Relaxed structures from a DFT study of interstitial W in Al7BN8 (Cm)

They can include metastable forms and reference structures, such as a clean host or a free molecule. Learned potentials proposed many of the starting structures, and made any amorphous part.

A periodic cell (Al105B15N120W, charge +5, atomic moments summing to 0.9 μB), relaxed in r2SCAN with forces of up to 0.13 eV/Å left:
241
Lattice="9.7746 -9.1373 5.2844 -9.7746 -9.1373 -5.2844 4.8652 -9.1373 -10.5552" pbc="T T T"
N -1.845 -19.85 -13.29
Al -4.855 -16.636 -13.154
Al 0.091 -16.721 -13.121
Al 0.078 -13.669 -13.138
N -1.84 -16.765 -12.998
N 0.758 -21.318 -12.314
N 0.618 -18.267 -12.288
N -4.242 -15.166 -12.278
N 0.823 -15.199 -12.278
N -3.955 -18.028 -12.182
Al -2.412 -15.087 -12.239
B -2.472 -17.703 -11.981
N 2.934 -21.307 -10.69
N -1.9 -18.154 -10.651
N 2.981 -15.203 -10.66
N -1.934 -12.177 -10.686
N 3.122 -24.35 -10.555
Al 4.849 -21.312 -10.561
Al 0.01 -18.235 -10.556
Al -4.915 -15.207 -10.566
Al -0.068 -12.18 -10.567
Al 0.161 -21.313 -10.525
N 3.119 -18.253 -10.543
N -1.782 -15.192 -10.519
Al 0.081 -15.22 -10.542
Al 4.871 -15.219 -10.544
N 3.236 -12.159 -10.395
Al 2.343 -10.528 -9.892
Al 2.475 -22.866 -9.656
N 0.584 -19.745 -9.652
Al 2.474 -19.744 -9.655
Al 2.48 -16.776 -9.651
N -4.29 -13.721 -9.659
Al 2.377 -13.733 -9.681
N 5.498 -25.928 -9.617
N 5.476 -22.81 -9.641
N 5.472 -19.815 -9.641
N -4.3 -16.702 -9.622
N 0.607 -16.742 -9.637
N 5.496 -16.701 -9.621
Al -2.424 -16.631 -9.561
Al -2.427 -13.707 -9.638
N 0.556 -13.662 -9.63
N 5.532 -13.667 -9.601
N 0.561 -10.68 -9.64
N 5.568 -10.693 -9.6
W 4.067 -11.923 -8.429
N 3.094 -10.465 -8.07
N 7.889 -13.666 -7.995
Al 4.924 -22.815 -7.869
Al 0.053 -19.798 -7.869
Al 4.924 -19.802 -7.869
Al 9.853 -19.814 -7.857
Al 4.919 -16.838 -7.87
Al 0.064 -16.739 -7.857
Al -0.001 -13.752 -7.857
Al -4.816 -13.702 -7.893
N -6.728 -10.774 -7.863
Al -4.814 -10.662 -7.89
N 3.012 -22.946 -7.817
N 7.936 -22.667 -7.806
N 7.935 -19.951 -7.807
N 3.012 -19.658 -7.815
N 3.033 -16.865 -7.817
Al 9.853 -16.765 -7.847
N -1.85 -16.609 -7.769
Al 6.021 -13.916 -7.835
N -1.876 -13.831 -7.797
N 2.905 -13.474 -7.751
Al 0.055 -10.652 -7.84
N -1.841 -10.545 -7.792
Al 6.116 -10.392 -7.826
N 3.03 -7.42 -7.826
N 7.923 -16.716 -7.721
B -7.252 -12.186 -7.161
N -4.222 -12.183 -7.052
N 5.609 -12.159 -7.071
N 0.636 -21.313 -7.025
Al 2.471 -21.306 -7.004
N 5.701 -21.31 -7.027
B 7.327 -21.31 -7.018
Al 7.355 -18.392 -6.959
N 0.811 -18.266 -7.03
B 2.43 -18.293 -7.002
N 5.526 -18.313 -6.994
N 10.594 -18.28 -6.997
Al 2.493 -15.284 -6.968
N -4.074 -15.231 -7.03
B -2.451 -15.231 -6.987
N 0.662 -15.221 -6.992
N 10.388 -15.224 -7.007
Al -2.396 -12.183 -6.992
Al 7.651 -12.186 -6.978
N -4.063 -9.137 -7.028
B -2.438 -9.133 -6.983
N 0.664 -9.146 -6.999
Al 2.479 -8.987 -6.992
N 10.471 -21.309 -6.948
N 5.798 -15.436 -6.902
N 0.765 -12.231 -6.939
B 7.296 -15.75 -6.719
B 2.195 -12.551 -6.695
N -6.756 -12.192 -5.592
N 12.774 -18.206 -5.47
N 2.968 -18.267 -5.426
N 7.873 -15.334 -5.372
N -1.93 -15.227 -5.399
N 2.93 -12.239 -5.407
N -1.926 -9.13 -5.393
N 2.966 -6.096 -5.429
N 3.125 -21.316 -5.29
Al 4.998 -21.315 -5.276
Al 0.111 -18.268 -5.279
Al 4.863 -18.291 -5.279
Al 9.829 -18.254 -5.263
Al 9.782 -15.25 -5.274
Al -0.03 -15.237 -5.273
N 3.119 -15.229 -5.256
Al -4.819 -12.188 -5.347
Al 4.863 -12.206 -5.293
N 3.118 -9.154 -5.293
N -6.622 -9.094 -5.294
Al -4.731 -9.1 -5.283
Al -0.028 -9.13 -5.277
Al 0.115 -6.092 -5.281
N 7.981 -18.299 -5.235
Al 4.973 -15.265 -5.201
N -1.814 -12.184 -5.247
Al 0.031 -12.185 -5.181
N 8.029 -12.179 -5.238
Al 4.973 -9.105 -5.211
Al -7.056 -10.687 -4.572
N 0.607 -19.815 -4.402
Al 2.486 -19.826 -4.415
N 5.491 -19.777 -4.369
Al -2.406 -16.791 -4.38
N 0.6 -16.73 -4.362
Al 2.476 -16.739 -4.371
N 10.384 -16.746 -4.356
Al 12.255 -16.68 -4.38
N -4.31 -13.69 -4.396
Al -2.419 -13.686 -4.367
N 5.496 -13.687 -4.395
Al 7.379 -13.696 -4.356
N 10.359 -13.744 -4.367
N -4.307 -10.677 -4.401
Al -2.414 -10.677 -4.37
N 5.48 -10.695 -4.413
Al 7.37 -10.666 -4.36
N 0.577 -10.633 -4.356
Al 2.442 -10.619 -4.366
Al -7.259 -7.618 -4.361
N -4.29 -7.569 -4.35
Al -2.399 -7.562 -4.363
N 0.598 -7.636 -4.365
Al 2.476 -7.639 -4.38
N 0.607 -4.545 -4.402
Al 2.486 -4.536 -4.419
Al 7.356 -19.788 -4.346
Al 7.348 -16.856 -4.28
N 5.478 -16.802 -4.332
Al 2.449 -13.798 -4.294
N 0.58 -13.739 -4.342
Al 0.069 -16.763 -2.583
Al 9.833 -16.76 -2.578
Al 4.94 -16.74 -2.562
Al -4.812 -13.721 -2.622
Al 0.044 -13.697 -2.559
Al 4.957 -13.715 -2.58
Al 9.83 -13.694 -2.584
Al 0.048 -10.663 -2.569
Al 4.945 -10.653 -2.594
Al -4.789 -10.639 -2.62
Al 0.067 -7.593 -2.58
Al 4.933 -7.626 -2.568
Al 0.081 -4.602 -2.643
N 3.044 -4.453 -2.583
N -1.858 -16.871 -2.542
N 7.927 -16.89 -2.486
N 3.028 -16.615 -2.532
N 3.039 -13.835 -2.508
N -1.877 -13.569 -2.528
N 7.912 -13.589 -2.534
N -1.878 -10.779 -2.528
N 7.909 -10.771 -2.539
N 3.027 -10.539 -2.549
N 3.022 -7.752 -2.544
N -1.856 -7.465 -2.513
N -1.827 -4.681 -2.511
N 0.862 -3.044 -1.879
N 5.701 -12.18 -1.756
N 0.667 -18.289 -1.712
Al 2.507 -18.259 -1.745
Al -2.397 -15.217 -1.719
N 0.817 -15.234 -1.735
B 2.446 -15.231 -1.711
N 5.537 -15.225 -1.716
Al 7.377 -15.226 -1.693
N 10.583 -15.228 -1.75
B 12.211 -15.186 -1.732
B -2.442 -12.177 -1.728
N 0.642 -12.179 -1.722
Al 2.486 -12.178 -1.706
B 7.325 -12.18 -1.73
Al -2.393 -9.126 -1.709
N 0.812 -9.127 -1.742
B 2.439 -9.135 -1.732
N 5.53 -9.143 -1.728
Al 7.371 -9.137 -1.699
B -2.424 -6.082 -1.734
N 0.66 -6.071 -1.705
Al 2.501 -6.106 -1.748
Al -2.335 -3.048 -1.728
Al 0.391 -3.056 -0.158
N 2.978 -15.221 -0.111
N 7.86 -12.18 -0.142
N 2.973 -9.142 -0.126
Al 0.021 -18.26 -0.003
Al 0.137 -15.221 0.017
Al 4.88 -15.205 0.004
N 8.016 -15.221 0.028
N 3.138 -12.177 0.008
Al 5.014 -12.178 0.011
Al 9.758 -12.179 -0.027
Al 4.874 -9.157 -0.006
Al 0.135 -9.127 0.015
N 8.011 -9.139 0.022
N 3.149 -6.131 -0.016
Al 5.032 -6.123 -0.001
Al 2.674 -4.556 0.721
Al 2.494 -13.654 0.904
N 5.507 -13.715 0.927
Al 7.383 -13.724 0.899
Al 2.492 -10.7 0.902
N 5.506 -10.64 0.924
Al 7.382 -10.636 0.898
N 5.479 -7.656 0.926
Al 2.508 -7.604 0.914
Al 9.854 -10.624 2.642
N 7.947 -10.542 2.765
B 7.358 -9.085 3.523

A periodic cell (Al42B6N48W, charge -1, atomic moments summing to 0.8 μB), relaxed in r2SCAN with forces of up to 0.20 eV/Å left:
97
Lattice="9.7657 0 0.0055 4.8829 -9.1373 0.0027 -0.0177 0 -10.5579" pbc="T T T"
Al 9.781 -6.107 -10.551
Al 4.898 -3.044 -10.553
Al 5.004 -6.085 -10.521
N 12.889 -6.108 -10.521
Al 9.888 -3.064 -10.519
N 8.005 -3.037 -10.529
Al 4.888 -0.004 -10.471
Al 0.235 -0.003 -10.409
N 3.002 -0.006 -10.417
N 8.16 -0.009 -10.201
N 5.561 -7.56 -9.577
Al 7.401 -7.596 -9.587
N 10.374 -7.612 -9.618
Al 12.273 -7.588 -9.574
Al 2.506 -4.603 -9.647
N 10.392 -4.614 -9.632
N 5.511 -4.534 -9.634
Al 7.39 -4.547 -9.646
Al 2.518 -1.554 -9.589
Al 7.386 -1.565 -9.569
N 10.444 -1.587 -9.575
N 5.49 -1.536 -9.622
Al 4.964 -4.579 -7.863
Al 9.848 -4.57 -7.86
N 7.948 -7.738 -7.757
Al 4.958 -7.588 -7.835
Al 9.854 -7.628 -7.828
N 3.054 -4.692 -7.816
N 7.938 -4.459 -7.813
Al 9.843 -1.561 -7.832
Al 4.971 -1.521 -7.83
N 3.066 -1.414 -7.758
N 12.808 -7.454 -7.741
N 7.926 -1.698 -7.744
N 5.553 -6.075 -6.981
Al 7.393 -6.079 -6.977
N 10.599 -6.089 -7.015
B 12.241 -6.095 -6.976
Al 2.51 -3.074 -6.979
N 5.717 -3.059 -7.018
B 7.358 -3.058 -6.98
N 10.436 -3.074 -6.979
N 0.833 -0.005 -7.032
B 2.48 -0.008 -6.996
N 5.569 -0.006 -6.982
Al 7.408 -0.006 -6.972
N 12.733 -6.079 -5.423
N 7.851 -3.075 -5.426
N 3.031 -0.007 -5.409
Al 4.864 -6.104 -5.275
N 8.05 -6.07 -5.267
Al 9.921 -6.069 -5.269
N 3.168 -3.084 -5.269
Al 5.037 -3.084 -5.271
Al 9.748 -3.049 -5.272
Al 0.133 -0.006 -5.27
Al 4.919 -0.007 -5.261
N 8.024 -0.008 -5.243
N 5.568 -7.601 -4.444
Al 7.398 -7.577 -4.438
N 10.373 -7.617 -4.354
Al 7.386 -4.606 -4.35
Al 2.504 -4.548 -4.352
Al 2.519 -1.575 -4.443
N 10.454 -1.55 -4.445
N 5.491 -1.536 -4.358
Al 12.279 -7.634 -4.338
N 5.5 -4.62 -4.339
N 10.384 -4.532 -4.337
Al 7.396 -1.52 -4.342
Al 9.654 -7.479 -2.653
N 13.118 -7.3 -2.737
N 8.247 -1.853 -2.736
Al 4.777 -1.667 -2.654
Al 5.189 -7.54 -2.634
N 7.771 -7.401 -2.569
Al 4.939 -4.582 -2.564
Al 9.827 -4.572 -2.562
N 2.889 -1.749 -2.571
Al 10.091 -1.615 -2.636
N 7.924 -4.744 -2.502
N 3.038 -4.41 -2.502
N 4.715 -0.001 -1.816
B 6.127 -0.01 -1.811
B 7.328 -6.051 -1.734
N 10.423 -6.107 -1.726
Al 12.279 -6.06 -1.709
N 5.749 -6.031 -1.684
B 2.448 -3.104 -1.734
Al 7.393 -3.104 -1.717
N 10.635 -3.123 -1.681
N 5.539 -3.046 -1.73
N 0.689 -0.01 -1.695
Al 2.66 -0.006 -1.694
W 7.961 -0.03 -1.71
N 7.917 -6.09 -0.104
N 3.034 -3.059 -0.107

A periodic cell (Al42B6N48W, charge +1, atomic moments summing to 0.8 μB), relaxed in r2SCAN with forces of up to 0.35 eV/Å left:
97
Lattice="9.7657 0 0.0055 4.8829 -9.1373 0.0027 -0.0177 0 -10.5579" pbc="T T T"
Al 4.905 -9.096 -10.54
N 8.031 -9.116 -10.512
Al 9.913 -9.108 -10.544
N 12.92 -6.069 -10.531
Al 5.023 -6.043 -10.527
N 8.044 -3.014 -10.54
Al 9.904 -3.034 -10.543
Al 2.492 -1.562 -9.826
Al 7.394 -7.569 -9.685
N 10.394 -7.555 -9.673
Al 12.25 -7.558 -9.685
N 5.582 -1.51 -9.707
Al 7.429 -1.507 -9.695
N 5.502 -7.595 -9.598
Al 2.508 -4.589 -9.65
N 10.394 -4.564 -9.62
N 5.491 -4.495 -9.61
Al 7.377 -4.471 -9.634
N 10.39 -1.48 -9.622
N 3.372 -2.165 -8.235
Al 4.781 -7.466 -7.89
Al 9.93 -7.536 -7.892
N 8.059 -7.277 -7.941
Al 9.849 -4.513 -7.854
Al 5.209 -1.595 -7.923
Al 9.774 -1.523 -7.862
N 12.692 -7.472 -7.807
N 3.031 -4.824 -7.78
Al 4.934 -4.54 -7.845
N 7.951 -4.292 -7.791
N 7.862 -1.602 -7.802
B 2.892 -1.043 -7.618
N 10.343 -9.127 -6.992
Al 12.242 -9.106 -6.955
N 5.288 -9.039 -6.962
N 5.549 -6.061 -6.98
B 12.201 -6.087 -7.002
N 10.59 -6.037 -6.985
Al 7.386 -5.835 -6.966
Al 2.502 -3.247 -6.957
N 5.77 -3.067 -6.968
B 7.368 -3.009 -6.982
N 10.449 -2.995 -6.99
W 7.176 -8.633 -6.77
N 12.759 -6.077 -5.381
N 7.902 -2.997 -5.379
Al 4.883 -6.052 -5.251
N 3.147 -3.018 -5.259
Al 9.788 -2.998 -5.259
Al 9.828 -9.109 -5.188
N 12.79 -9.099 -5.198
N 8.002 -6.044 -5.236
Al 9.894 -6.048 -5.239
Al 5.026 -3.021 -5.24
Al 4.851 -9.089 -5.12
N 7.962 -9.022 -4.963
Al 2.512 -4.525 -4.357
N 10.397 -4.5 -4.355
N 10.386 -7.571 -4.322
Al 12.242 -7.582 -4.318
N 5.495 -7.547 -4.318
N 5.519 -4.563 -4.347
Al 7.395 -4.532 -4.336
Al 2.51 -1.546 -4.3
N 5.513 -1.497 -4.329
Al 7.371 -1.483 -4.321
N 10.386 -1.492 -4.341
Al 7.379 -7.44 -4.167
Al 4.976 -4.528 -2.572
Al 9.857 -4.539 -2.576
Al 4.97 -1.513 -2.558
N 12.819 -7.709 -2.497
Al 4.958 -7.581 -2.529
Al 9.866 -7.552 -2.542
N 7.945 -4.648 -2.513
N 3.063 -4.433 -2.548
N 3.055 -1.644 -2.488
Al 9.862 -1.481 -2.548
N 7.949 -1.358 -2.501
N 7.952 -7.4 -2.405
N 5.578 -9.099 -1.698
Al 7.417 -9.102 -1.695
N 10.61 -9.102 -1.739
B 12.251 -9.102 -1.718
Al 12.29 -6.051 -1.694
N 5.726 -6.048 -1.714
B 7.37 -6.033 -1.669
N 10.454 -6.037 -1.7
B 2.49 -3.054 -1.739
N 5.572 -3.023 -1.713
Al 7.408 -3.011 -1.697
N 10.606 -3.018 -1.739
N 2.998 -3.086 -0.232
N 12.801 -9.093 -0.126
N 7.875 -6.012 -0.119
Al 9.778 -6.044 0.003
Al 4.899 -3.014 -0.007

A periodic cell (Al42B6N48W), relaxed in r2SCAN with forces of up to 0.17 eV/Å left:
97
Lattice="9.7657 0 0.0055 4.8829 -9.1373 0.0027 -0.0177 0 -10.5579" pbc="T T T"
Al 5.028 -6.111 -10.55
N 8.043 -9.101 -10.547
Al 9.91 -9.103 -10.548
N 12.927 -6.113 -10.544
Al 4.908 -3.039 -10.541
N 8.007 -3.039 -10.492
Al 9.891 -3.039 -10.547
Al 2.506 -4.606 -9.73
Al 7.378 -4.577 -9.65
N 10.436 -4.587 -9.722
Al 2.507 -1.471 -9.731
N 10.437 -1.49 -9.723
N 5.497 -7.645 -9.618
Al 7.38 -7.641 -9.632
N 10.381 -7.569 -9.616
Al 12.263 -7.574 -9.63
N 5.485 -4.562 -9.627
N 5.484 -1.514 -9.628
Al 7.377 -1.502 -9.65
N 8.237 -4.793 -7.991
N 8.237 -1.287 -7.991
Al 4.751 -4.703 -7.933
Al 10.12 -4.655 -7.909
Al 4.751 -1.373 -7.935
Al 10.12 -1.42 -7.91
N 2.867 -1.3 -7.851
N 7.92 -7.757 -7.783
Al 4.942 -7.597 -7.846
Al 9.825 -7.618 -7.844
N 12.803 -7.459 -7.78
N 2.866 -4.778 -7.849
N 4.716 -3.036 -7.073
B 6.118 -3.036 -7.072
B 7.32 -9.067 -7.005
Al 12.27 -9.1 -6.993
N 5.739 -9.046 -6.959
N 10.623 -6.168 -6.957
N 5.536 -6.063 -7.01
Al 7.387 -6.117 -6.997
B 12.203 -6.147 -7.003
Al 2.638 -3.038 -6.97
W 7.945 -3.041 -6.995
N 10.427 -3.036 -6.976
N 5.535 -0.013 -7.012
N 7.905 -9.119 -5.388
N 12.789 -6.096 -5.384
Al 4.907 -6.073 -5.275
N 8.011 -6.061 -5.255
Al 4.907 -0.005 -5.276
N 8.01 -0.016 -5.253
Al 5.008 -9.11 -5.237
Al 9.892 -6.104 -5.235
Al 4.856 -3.038 -5.162
N 2.983 -3.039 -5.139
Al 10.018 -3.038 -5.125
N 8.152 -3.039 -4.977
N 10.401 -7.652 -4.355
N 5.519 -7.562 -4.357
Al 7.399 -7.572 -4.368
Al 12.281 -7.643 -4.364
Al 2.517 -4.594 -4.307
N 5.498 -4.562 -4.345
Al 7.39 -4.598 -4.288
N 10.441 -4.621 -4.297
Al 2.516 -1.485 -4.308
N 5.497 -1.513 -4.345
Al 7.389 -1.48 -4.288
N 10.44 -1.456 -4.297
Al 4.978 -7.609 -2.585
Al 9.862 -7.604 -2.583
Al 4.98 -1.525 -2.55
N 12.831 -7.731 -2.531
N 7.95 -7.485 -2.535
N 7.939 -4.719 -2.463
Al 4.981 -4.552 -2.55
Al 9.856 -4.595 -2.549
N 3.075 -4.446 -2.483
N 3.072 -1.633 -2.483
Al 9.856 -1.481 -2.549
N 7.939 -1.36 -2.463
N 5.568 -9.104 -1.706
Al 7.406 -9.108 -1.702
N 10.613 -9.124 -1.735
B 12.252 -9.127 -1.701
N 5.731 -6.088 -1.737
B 7.37 -6.089 -1.705
N 10.452 -6.109 -1.704
Al 12.29 -6.108 -1.699
B 2.487 -3.039 -1.72
N 5.579 -3.038 -1.699
Al 7.416 -3.039 -1.679
N 10.607 -3.037 -1.746
N 12.754 -9.107 -0.137
N 7.872 -6.109 -0.141
N 3.038 -3.04 -0.13
Al 4.887 -9.124 -0.004
Al 9.77 -6.091 -0.002

A periodic cell (Al42B6N48W, charge +6), relaxed in HSE06 with forces of up to 0.12 eV/Å left:
97
Lattice="9.7657 0 0.0055 4.8829 -9.1373 0.0027 -0.0177 0 -10.5579" pbc="T T T"
N 7.98 -9.079 -10.55
Al 9.709 -6.052 -10.534
Al 9.72 -0.036 -10.546
N 7.999 -3.032 -10.338
Al 7.135 -1.392 -9.874
Al 2.679 -4.615 -9.766
Al 2.722 -1.503 -9.774
Al 7.15 -4.643 -9.745
N 5.331 -1.535 -9.661
N 5.447 -7.693 -9.587
Al 7.325 -7.648 -9.603
Al 12.211 -7.574 -9.621
N 10.333 -7.543 -9.59
N 5.332 -4.56 -9.646
N 10.376 -4.521 -9.583
N 10.414 -1.581 -9.589
W 8.862 -2.905 -8.574
N 8 -1.437 -8.057
N 3.001 -1.574 -7.951
Al 4.838 -4.598 -7.853
N 2.952 -4.546 -7.94
Al 9.808 -7.685 -7.829
Al 4.914 -7.548 -7.829
Al 10.839 -4.781 -7.816
N 7.78 -4.292 -7.75
Al 4.898 -1.54 -7.846
Al 1.149 -1.268 -7.82
N 7.912 -7.662 -7.703
N 12.781 -7.522 -7.713
N 10.39 -3.014 -7.133
N 5.515 -6.036 -6.988
Al 2.659 -3.051 -6.955
N 5.522 -0.071 -6.995
Al 7.353 -0.013 -6.952
N 5.807 -8.909 -6.874
N 10.664 -6.296 -6.879
Al 7.35 -6.037 -6.925
N 5.606 -3.088 -6.942
B 7.284 -8.621 -6.68
B 12.159 -6.56 -6.705
B 7.033 -3.355 -6.672
N 7.871 -9.04 -5.365
N 12.748 -6.192 -5.371
N 7.771 -3.094 -5.41
Al 9.71 -3.061 -5.313
N 7.978 -0.053 -5.252
Al 4.953 -9.116 -5.197
Al 9.772 -9.132 -5.24
Al 4.884 -6.112 -5.237
N 7.974 -6.066 -5.223
Al 9.834 -6.129 -5.191
N 3.082 -3.051 -5.235
Al 4.938 -3.051 -5.143
Al 2.456 -4.58 -4.382
N 10.345 -4.548 -4.418
N 10.338 -1.563 -4.424
Al 2.453 -1.524 -4.38
Al 12.232 -7.716 -4.29
N 5.479 -7.595 -4.308
N 10.362 -7.65 -4.309
Al 7.349 -7.531 -4.266
N 5.466 -4.607 -4.328
Al 7.328 -4.634 -4.269
N 5.464 -1.5 -4.337
Al 7.324 -1.508 -4.324
Al 4.957 -4.581 -2.555
Al 9.818 -4.603 -2.62
N 3.04 -4.446 -2.567
N 3.042 -1.653 -2.564
Al 4.966 -1.517 -2.561
Al 9.808 -1.499 -2.628
N 12.785 -7.77 -2.495
Al 4.935 -7.646 -2.544
Al 9.822 -7.587 -2.541
N 7.905 -7.455 -2.465
N 7.913 -4.704 -2.458
N 7.907 -1.414 -2.491
B 2.49 -3.051 -1.966
N 10.624 -3.048 -1.929
Al 7.357 -9.129 -1.723
N 10.584 -9.12 -1.714
B 12.202 -9.084 -1.729
N 5.705 -6.111 -1.713
B 7.313 -6.126 -1.71
N 10.408 -6.061 -1.68
Al 12.242 -6.107 -1.726
Al 7.42 -3.055 -1.701
N 5.576 -3.05 -1.695
N 0.643 -0.039 -1.697
N 2.889 -3.06 -0.253
N 12.725 -9.088 -0.157
Al 10.624 -3.059 -0.155
N 7.827 -6.101 -0.072
Al 4.837 -3.058 -0.06
Al 9.847 -9.04 -0.004
Al 4.984 -6.182 -0.001
N 12.895 -6.148 -0.002

A periodic cell (Al42B6N48W, charge +5, net moment 1 μB), relaxed in HSE06 with forces of up to 0.47 eV/Å left:
97
Lattice="9.7657 0 0.0055 4.8829 -9.1373 0.0027 -0.0177 0 -10.5579" pbc="T T T"
N 7.971 -9.101 -10.538
Al 4.973 -6.144 -10.546
Al 9.709 -6.073 -10.527
Al 9.729 -0.015 -10.542
N 8.088 -3.033 -10.388
Al 7.185 -1.411 -9.904
Al 2.589 -4.559 -9.828
Al 2.638 -1.563 -9.838
Al 7.221 -4.601 -9.682
N 5.388 -4.55 -9.654
N 5.388 -1.544 -9.679
N 5.448 -7.677 -9.587
Al 7.327 -7.649 -9.605
N 10.334 -7.562 -9.589
Al 12.215 -7.563 -9.625
N 10.366 -4.529 -9.59
N 10.407 -1.575 -9.58
W 8.929 -2.805 -8.447
N 7.926 -1.385 -8.074
N 2.945 -4.561 -7.975
N 3.024 -1.612 -8.003
Al 4.844 -4.603 -7.886
Al 4.919 -1.553 -7.879
Al 9.801 -7.686 -7.828
Al 4.914 -7.549 -7.829
Al 10.834 -4.785 -7.824
N 7.748 -4.314 -7.752
Al 1.205 -1.27 -7.816
N 7.908 -7.652 -7.696
N 12.78 -7.519 -7.715
N 10.441 -3.025 -7.075
N 5.506 -6.039 -6.986
Al 2.689 -3.071 -6.967
N 5.498 -0.072 -6.993
Al 12.207 -9.135 -6.948
N 5.815 -8.911 -6.873
N 10.66 -6.298 -6.878
Al 7.35 -6.011 -6.928
N 5.599 -3.098 -6.943
B 7.283 -8.602 -6.67
B 12.165 -6.543 -6.717
B 7.041 -3.397 -6.701
N 7.867 -9.039 -5.36
N 12.749 -6.187 -5.371
N 7.776 -3.1 -5.413
Al 9.717 -3.075 -5.296
N 7.976 -0.052 -5.257
Al 4.952 -9.121 -5.199
Al 9.766 -9.136 -5.241
Al 4.885 -6.111 -5.241
N 7.973 -6.072 -5.217
Al 9.832 -6.133 -5.19
N 3.091 -3.053 -5.236
Al 4.948 -3.054 -5.153
Al 2.464 -4.576 -4.371
N 10.353 -4.56 -4.405
N 10.343 -1.566 -4.42
Al 2.459 -1.533 -4.371
N 10.362 -7.654 -4.308
Al 12.233 -7.713 -4.294
N 5.476 -7.598 -4.307
Al 7.347 -7.53 -4.258
N 5.469 -4.61 -4.326
Al 7.333 -4.634 -4.267
N 5.465 -1.5 -4.338
Al 7.326 -1.514 -4.332
Al 4.953 -4.58 -2.553
Al 9.833 -4.612 -2.617
N 3.037 -4.457 -2.563
N 3.039 -1.642 -2.56
Al 4.962 -1.521 -2.56
Al 9.821 -1.5 -2.628
N 12.789 -7.768 -2.502
Al 4.939 -7.641 -2.538
Al 9.825 -7.594 -2.535
N 7.909 -7.456 -2.459
N 7.926 -4.708 -2.459
N 7.917 -1.413 -2.501
B 2.492 -3.055 -1.868
N 10.615 -3.051 -1.884
Al 7.365 -9.129 -1.717
N 10.587 -9.124 -1.713
B 12.209 -9.082 -1.729
N 5.708 -6.109 -1.709
B 7.319 -6.119 -1.688
N 10.413 -6.072 -1.674
Al 12.25 -6.108 -1.721
Al 7.42 -3.059 -1.707
N 5.588 -3.05 -1.714
N 0.647 -0.036 -1.695
N 2.968 -3.062 -0.308
N 12.738 -9.074 -0.17
Al 10.134 -3.064 -0.165
N 7.833 -6.094 -0.065
Al 4.865 -3.063 -0.062
Al 9.846 -9.072 0.006
N 12.892 -6.123 0.006

A periodic cell (Al42B6N48W, charge +4), relaxed in HSE06 with forces of up to 0.40 eV/Å left:
97
Lattice="9.7657 0 0.0055 4.8829 -9.1373 0.0027 -0.0177 0 -10.5579" pbc="T T T"
Al 4.819 -3.114 -10.553
Al 4.989 -6.116 -10.528
Al 9.777 -6.124 -10.546
N 12.887 -6.047 -10.495
N 7.917 -3.026 -10.499
Al 9.891 -3.031 -10.534
N 3.139 -0.038 -10.536
Al 9.843 -9.077 -10.45
Al 7.398 -4.743 -9.76
N 5.594 -1.581 -9.658
Al 2.485 -1.523 -9.683
N 10.397 -1.488 -9.679
Al 7.348 -7.716 -9.621
N 5.469 -7.649 -9.612
N 10.391 -7.582 -9.58
Al 12.263 -7.53 -9.572
N 10.295 -4.59 -9.624
Al 12.197 -4.585 -9.619
N 5.542 -4.545 -9.608
W 7.18 -2.47 -8.553
N 8.171 -1.141 -7.989
Al 4.868 -4.646 -7.87
Al 10.067 -1.428 -7.877
N 7.927 -7.762 -7.792
Al 4.943 -7.591 -7.83
Al 9.833 -7.591 -7.817
N 2.99 -4.67 -7.792
Al 9.879 -4.541 -7.828
N 7.879 -4.403 -7.794
N 2.994 -1.407 -7.822
Al 4.841 -1.415 -7.847
N 12.795 -7.379 -7.742
N 5.756 -9.07 -6.964
N 10.43 -9.127 -6.977
Al 7.355 -6.177 -6.959
N 5.536 -6.073 -6.977
N 10.577 -6.068 -6.987
B 12.216 -6.057 -6.972
N 5.741 -3.065 -7.047
Al 2.479 -3.041 -6.965
N 10.392 -3.001 -6.993
B 7.336 -9.079 -6.941
Al 12.255 -8.949 -6.9
B 7.221 -3.481 -6.669
N 12.735 -6.082 -5.392
N 2.993 -0.018 -5.406
Al 4.864 -6.101 -5.256
N 8.022 -6.144 -5.269
N 7.841 -3.165 -5.35
Al 9.767 -3.063 -5.261
N 3.14 -3.045 -5.26
Al 4.884 -0.005 -5.252
Al 9.9 -6.104 -5.234
Al 4.988 -3.047 -5.203
Al 0.125 -0.01 -5.225
N 8.005 -0.031 -5.195
Al 7.369 -7.629 -4.365
Al 12.248 -7.626 -4.362
Al 2.497 -4.533 -4.367
Al 2.483 -1.563 -4.365
N 10.37 -1.568 -4.351
N 10.378 -7.655 -4.325
N 5.487 -7.59 -4.341
Al 7.378 -4.722 -4.322
N 5.504 -4.596 -4.338
N 10.385 -4.554 -4.349
Al 7.394 -1.562 -4.306
N 5.516 -1.509 -4.346
Al 4.988 -7.632 -2.566
Al 9.803 -7.589 -2.577
Al 4.959 -4.57 -2.566
Al 9.895 -4.623 -2.577
Al 4.95 -1.552 -2.603
Al 9.85 -1.594 -2.57
N 7.906 -7.571 -2.513
N 12.798 -7.61 -2.524
N 7.973 -4.943 -2.521
N 3.063 -4.392 -2.513
N 7.978 -1.8 -2.505
N 3.056 -1.677 -2.509
Al 7.436 -3.4 -1.805
N 10.688 -9.121 -1.653
B 7.364 -6.229 -1.745
N 5.723 -6.105 -1.714
N 10.458 -6.125 -1.691
Al 12.282 -5.969 -1.663
B 2.473 -3.061 -1.726
N 10.622 -3.092 -1.713
N 5.615 -3.022 -1.661
Al 2.477 -0.057 -1.703
N 0.636 -0.039 -1.733
B 12.165 -8.533 -1.588
Al 7.046 -1.402 -0.646
N 12.763 -8.922 -0.278
N 7.9 -6.216 -0.151
N 2.987 -3.069 -0.114
Al 4.881 -9.127 -0.011
